Calculated properties

formula; symmetry; functional; heat of formation [eV atom⁻¹]
Sr2Pt4Al3Si; #115; r²SCAN; -1.03
PbSn5Cl12; #12; r²SCAN+rVV10; -1.16
Hf6CoRu5; #71; r²SCAN; -0.77
Y7CoS5; #63; r²SCAN; -1.77